Computed values

Task: estimate the DFT-PBEsol result for CrTaO4 (space group I41md) (+2.4% biaxial strain in the (110) plane, other dimensions held).
Answer: total magnetic moment per atom 0.50 μ_B/atom

Task: estimate the HSE03 result for HgMnTe2 (space group P-4m2) (+1.5% biaxial strain in the (001) plane).
Answer: total magnetic moment per atom 0.00 μ_B/atom